orthorhombic CoScSi (space group Pnma), ε_[100] = -2.25%, uniaxial
functional: PW91
calculated bandgap energy: 0.00 eV